Calculated properties

Crystal & Symmetry & Theory & Result \\
\hline
MnAu7 & Fm-3m & r²SCAN & Mn 3d orbital occupancy per atom 5.4; normalized first moment of the occupied Mn 3d projected density of states about E$_{F}$ -3.89 eV; Au 5d orbital occupancy per atom 9.8; normalized first moment of the occupied Au 5d projected density of states about E$_{F}$ -4.53 eV \\
LaNi3Cu2 & P6/mmm & r²SCAN & La 5d orbital occupancy per atom 2.5; normalized first moment of the occupied La 5d projected density of states about E$_{F}$ -3.02 eV; La 4f orbital occupancy per atom 0.2; normalized first moment of the occupied La 4f projected density of states about E$_{F}$ -2.04 eV; Ni 3d orbital occupancy per atom 8.9; normalized first moment of the occupied Ni 3d projected density of states about E$_{F}$ -1.61 eV \\
Al$_{2}$InZnY$_{4}$ & R$\bar{3}$m & r²SCAN & Y 4d orbital occupancy per atom 2.3; normalized first moment of the occupied Y 4d projected density of states about E$_{F}$ -1.93 eV; Zn 3d orbital occupancy per atom 9.9; normalized first moment of the occupied Zn 3d projected density of states about E$_{F}$ -7.28 eV; In 5s orbital occupancy per atom 1.1; normalized first moment of the occupied In 5s projected density of states about E$_{F}$ -6.01 eV \\
AlAgPd$_{6}$ & P4/mmm & r²SCAN & Pd 4d orbital occupancy per atom 9.4; normalized first moment of the occupied Pd 4d projected density of states about E$_{F}$ -2.58 eV; Ag 4d orbital occupancy per atom 9.8; normalized first moment of the occupied Ag 4d projected density of states about E$_{F}$ -4.43 eV; Al 3p orbital occupancy per atom 1.9; normalized first moment of the occupied Al 3p projected density of states about E$_{F}$ -3.93 eV \\
UPaK$_{2}$Se$_{4}$ & P2/m & r2SCAN+rVV10 & U 5f orbital occupancy per atom 3.1; normalized first moment of the occupied U 5f projected density of states about E$_{F}$ -0.87 eV; Se 4p orbital occupancy per atom 4.6; normalized first moment of the occupied Se 4p projected density of states about E$_{F}$ -3.78 eV \\
Al$_{3}$RuHf$_{3}$Ge$_{2}$ & P$\bar{6}$2m & r²SCAN & Ge 4s orbital occupancy per atom 1.2; normalized first moment of the occupied Ge 4s projected density of states about E$_{F}$ -10.15 eV; Ge 4p orbital occupancy per atom 3.1; normalized first moment of the occupied Ge 4p projected density of states about E$_{F}$ -4.24 eV \\
CoC$_{2}$O$_{4}$·2H$_{2}$O & C2/c & r2SCAN+U+rVV10 & O 2p orbital occupancy per atom 4.8; normalized first moment of the occupied O 2p projected density of states about the VBM -4.35 eV \\
Ga$_{3}$RhY$_{3}$ & C2/m & r²SCAN & Ga 4p orbital occupancy per atom 2.4; normalized first moment of the occupied Ga 4p projected density of states about E$_{F}$ -2.00 eV \\